PBEsol on HSE06 geometries gives a pair made of Mg on the Hf site and Nb on the Hf site (Mg_Hf–Nb_Hf) in monoclinic HfO2 (charge 0, spin 1/2, about C1 symmetry, nucleus: Hf with 7 O at 2.06 to 2.23 Å, 2.23 Å from the atom with the most spin) (remark: this charge is never the stable one) a site spin magnetisation (Voronoi-cell integration) of -0.010 electrons.

PBEsol on HSE06 geometries gives an interstitial Rh atom (Rh_i) in 4H-SiC (P6_3mc) (4H polytype, charge +1, spin 1, about C3v symmetry, nucleus: Rh with 6 Si at 2.17 to 2.58 Å and 6 C at 2.18 to 2.33 Å, part of the defect and with the most spin) (remark: the ground state is unsure) a site spin magnetisation (Voronoi-cell integration) of 0.905 electrons.